PBEsol+D3 gives KLi2Bi in Pmmn a me* of 0.10 m_e.
TASK predicts that Ca2ZnO3 in Cmc2_1 has a me* of 0.49 m_e.
HISS predicts that HfNbC2 in P-6m2 (remark: without LO-TO splitting) has a top zone-centre optical mode of 719 1/cm.
vdW-DF-cx gives Ti2TaIr in P42/mmc an electronic density of states near the Fermi level (within about 0.2 eV) of 1.053 states/eV per atom.
r2SCAN predicts that Ta3W2Ni in P4/mmm has a wavenumber of the lowest-lying optical phonon at the Brillouin zone centre (negative if imaginary) of 68.82 1/cm.
rev-vdW-DF2 gives V6IrNi in Pm-3 a formation energy from the elements of -0.32 eV atom⁻¹.
SevenNet-0 (machine-learned potential) predicts that Nb11Ni in Immm has a wavenumber of the lowest-lying optical phonon at the Brillouin zone centre (negative if imaginary) of 69.97 1/cm.
r2SCAN predicts that ordered AlP0.25As0.75 in P-4m2 (biaxial ε∥ = +3%, (001) plane) has a wavenumber of the lowest-lying optical phonon at the Brillouin zone centre (negative if imaginary) of 93.14 1/cm, a κl,avg (300 K) of 53.49 W/mK, a basal-plane (⊥ c) lattice thermal conductivity at T = 300 K of 60.59 W/mK, a c-axis κ_lat at 300 K of 39.27 W/mK and a κl,avg (300 K, no isotope scattering) of 53.49 W/mK.
PBEsol+DMFT predicts that LaCo2Ge2 in I4/mmm has a largest local d moment surviving at long times in the paramagnet of 0.281 μB, a largest instantaneous d-shell moment m_inst of 1.440 μB and a mass enhancement m*/m of 1.407.
r2SCAN gives HfGeS in P4/nmm a room-temperature resistivity of 19.7 μΩ-cm.
PBEsol predicts that LuZrPSe in R3m has a wavenumber of the lowest-lying optical phonon at the Brillouin zone centre (negative if imaginary) of 127.5 1/cm, a basal-plane resistivity due to electron-phonon scattering at 300 K of 37.00 μΩ-cm, a ρc (phonon-limited, 300 K) of 83.57 μΩ-cm, an electron-phonon mass enhancement parameter λ of 0.207 and an electron mean free path at 300 K of 9.400 nm.
Measurements on Pb (P63/mmc) find a bulk modulus of 46.63 GPa (hcp, high-pressure phase, extrapolated to zero pressure, diamond anvil XRD). PET-OMAD-S (machine-learned potential) predicts that hcp Pb in P63/mmc (started as C2/m) has a K0 of 40 GPa.